Calculated properties

Calculations on Y6C2I7 (No. 12) with r2SCAN+rVV10 yield a ΔEf of -1.30 eV per atom. With a learned potential, on a structure that the potential relaxed and DFT didn't, we obtain for SrFeBO4 (No. 62) a volume after relaxation with a machine-learning interatomic potential instead of DFT of 12.34 A^3/atom, a MLFF formation energy E_form of the MLFF-optimised structure without DFT re-optimisation of -2.532 eV per atom and a ΔE_MLIP vs. competing phases (MLIP-relaxed, not DFT-relaxed) of 126 meV atom⁻¹. With r²SCAN, we obtain for ScOs2O6 (No. 11) a ΔEf of -1.80 eV per atom. Calculations on Sr2AgFeO6 (No. 87) with r2SCAN+U yield a magnetization M of 0.00 Bohr magnetons per atom.